## Ga2AlP3 [Imm2], (010) surface plane, 17.5 Å thin film
MS2 results
CBM depth below vacuum: 4.38 eV

## L12 AuCu3
PET-MAD-S 1.6 (machine-learned potential) results
E_form: -0.03 eV/atom
measured: formation enthalpy -26.8 kJ/mol (L12)

## MnP-type PdGe, (010) surface plane, 7.1 Å thin film
PBEsol results
work function φ: 4.59 eV

## WMoSe4 [C2/m], two-dimensional crystal, 2-layer
LDA results
ionization energy: 5.26 eV